- Cs2PdI6 [I4/mmm], (100) surface, 9.2 Å film: PBE surface formation energy 0.08 J/m²
- rhombohedral InGaAsBi [R3m], (11-20) face, 8.8 Å thick film: PBE (remark: doubtful: it includes the strain energy of another functional's geometry) surface formation energy 0.36 J/m²
- NaTaN2 [R-3m], (11-20) surface, 4.7 Å film: r2SCAN surface formation energy 2.29 J/m²
- cubic InTe [Fm-3m], (001) face, 18.9 Å thick film: r2SCAN+SOC surface formation energy 0.26 J/m²